Calculated properties

Within r2SCAN meta-GGA, the (100) surface of SrCa2Cu9 (C2/m, No. 12) (12.6 Å film) is found to have a surface energy σ of 1.0 J/m².
Within MACE-MPA-0 (machine-learned potential), the (10-11) surface of CeAl2Ge2 (P-3m1, No. 164) (9.7 Å film) is found to have a surface energy σ of 0.7 J/m².
Within MACE-MPA-0 (machine-learned potential), the (10-10) surface of CrRh2 (P-62m) (18.4 Å film) is found to have a surface energy σ of 2.1 J/m².
Within HSE06 hybrid DFT, the (100) surface of KNaSmNbO5 (P4/nmm, No. 129) (5.6 Å film) (remark: doubtful: it includes the strain energy of another functional's geometry) is found to have a surface energy σ of 0.3 J/m².
Within r2SCAN meta-GGA, the (11-20) surface of BaPdCuSi (R3m, No. 160) (8.4 Å film) is found to have a surface energy σ of 0.9 J/m².
The (11-20) surface of wurtzite AlAs (18.0 Å film) was studied in DFT-LDA, where its surface energy σ equals 0.8 J/m².
The (100) surface of ScNb2Si2 (P4/mbm, No. 127) (17.1 Å film) was studied in BEEF-vdW (remark: doubtful: it includes the strain energy of another functional's geometry), where its surface energy σ equals 2.6 J/m².
The (11-20) surface of CdZn3Se2Te2 (R3m, No. 160) (4.2 Å film) was studied in vdW-DF3-opt1 (remark: doubtful: it includes the strain energy of another functional's geometry), where its surface energy σ equals 0.3 J/m².
The (10-10) surface of NiCu (P63/mmc) (8.6 Å film) was studied in EAM (force field), where its surface energy σ equals 2.7 J/m².
The (10-10) surface of HfZr2 (P6/mmm) (8.6 Å film) was studied in r2SCAN+D3(BJ)-ATM, where its surface energy σ equals 2.3 J/m².
Within HSE06 hybrid DFT, the (001) surface of ZrBi (P213, No. 198) (11.5 Å film) (remark: doubtful: it includes the strain energy of another functional's geometry) is found to have a surface energy σ of 1.0 J/m².
The (100) surface of Au8Al (C2/m) (17.6 Å film) was studied in r2SCAN meta-GGA, where its surface energy σ equals 1.1 J/m².
The (11-20) surface of Ru2PtNi (R3m, No. 160) (8.0 Å film) was studied in SevenNet-0 (machine-learned potential), where its surface energy σ equals 2.4 J/m².
The (11-20) surface of MoCo3Si5 (P3m1) (5.7 Å film) was studied in MACE-MPA-0 (machine-learned potential), where its surface energy σ equals 1.8 J/m².
Within HSE12, the (001) surface of Sc2InN (Cmcm) (4.5 Å film) (remark: doubtful: it includes the strain energy of another functional's geometry) is found to have a surface energy σ of 1.1 J/m².
Within BEEF-vdW, the (001) surface of EuH2 (Pnma, No. 62) (3.5 Å film) (remark: doubtful: it includes the strain energy of another functional's geometry) is found to have a surface energy σ of 0.7 J/m².
The (110) surface of In2PBi (I-42d) (6.7 Å film) was studied in HISS+SOC (remark: doubtful: it includes the strain energy of another functional's geometry), where its surface energy σ equals 0.5 J/m².
Within BEEF-vdW, the (10-11) surface of Pt4Ag (R-3m, No. 166) (9.5 Å film) (remark: doubtful: it includes the strain energy of another functional's geometry) is found to have a surface energy σ of 1.6 J/m².
Within r2SCAN meta-GGA, the (010) surface of PtAl3 (Pnma, No. 62) (11.5 Å film) is found to have a surface energy σ of 1.5 J/m².
The (110) surface of CrRu2Zn (P4/mmm, No. 123) (4.1 Å film) was studied in HISS (remark: doubtful: it includes the strain energy of another functional's geometry), where its surface energy σ equals 2.7 J/m².
Within r2SCAN meta-GGA, the (010) surface of In2Al2AsSb3 (P1, No. 1) (6.6 Å film) is found to have a surface energy σ of 0.6 J/m².
Within DFT (PBEsol), the (10-10) surface of ScAl2 (P63/mmc) (4.6 Å film) is found to have a surface energy σ of 1.4 J/m².
Within DFT-LDA, the (110) surface of Mg2Au3Bi (P4/mmm, No. 123) (9.4 Å film) (remark: doubtful: it includes the strain energy of another functional's geometry) is found to have a surface energy σ of 0.8 J/m².
Within r2SCAN meta-GGA, the (100) surface of Au8In (C2/m, No. 12) (8.6 Å film) is found to have a surface energy σ of 1.0 J/m².